DFT results

orthorhombic TiRuPt [Amm2] / r²SCAN / interband ε2 (0.5 eV): 64 / interband ε2 (0.75 eV): 39 / interband ε2 (1 eV): 37 / interband ε2 (1.25 eV): 37 / interband ε2 (1.5 eV): 36 / interband ε2 (2 eV): 39
hexagonal VSe₂ [P6₃/mmc] / r²SCAN+rVV10 / interband ε2 (3 eV): 9.2 / interband ε2 (5 eV): 8.3
SrLa2Te3 [P-3m1] / r²SCAN+rVV10 / interband ε2 (0.5 eV): 6.2 / interband ε2 (0.75 eV): 13 / interband ε2 (1 eV): 18 / interband ε2 (1.25 eV): 5.5 / interband ε2 (1.5 eV): 2.9 / interband ε2 (2 eV): 3.5
orthorhombic NbVNi [Imma] / r²SCAN / interband ε2 (3 eV): 22 / interband ε2 (5 eV): 11
AgAuZn3 [Pnma] / r²SCAN / interband ε2 (0.5 eV): 115 / interband ε2 (0.75 eV): 74 / interband ε2 (1 eV): 51 / interband ε2 (1.25 eV): 36 / interband ε2 (1.5 eV): 27 / interband ε2 (2 eV): 16
tetragonal Sc₂MgPt [P4/mmm] / r²SCAN / interband ε2 (3 eV): 6.6 / interband ε2 (5 eV): 11
orthorhombic La₄Ni₃Ga [Pmm2] / r²SCAN / interband ε2 (0.5 eV): 80 / interband ε2 (0.75 eV): 54 / interband ε2 (1 eV): 38 / interband ε2 (1.25 eV): 29 / interband ε2 (1.5 eV): 26 / interband ε2 (2 eV): 19
TaVGe [P-62m] / r²SCAN / interband ε2 (3 eV): 16 / interband ε2 (5 eV): 10
hexagonal Mg₂RuSi [P6₃/mmc] / r²SCAN / interband ε2 (3 eV): 8.9 / interband ε2 (5 eV): 8.3
orthorhombic Nb₅Pt [Cmmm] / r²SCAN / interband ε2 (3 eV): 17 / interband ε2 (5 eV): 14
rhombohedral Ti₂Mn₃Co [R3̄m] / r²SCAN / interband ε2 (0.5 eV): 73 / interband ε2 (0.75 eV): 61 / interband ε2 (1 eV): 38 / interband ε2 (1.25 eV): 27 / interband ε2 (1.5 eV): 25 / interband ε2 (2 eV): 24
Nb3N2 [R-3c] / r²SCAN / interband ε2 (0.5 eV): 35 / interband ε2 (0.75 eV): 27 / interband ε2 (1 eV): 30 / interband ε2 (1.25 eV): 37 / interband ε2 (1.5 eV): 31 / interband ε2 (2 eV): 23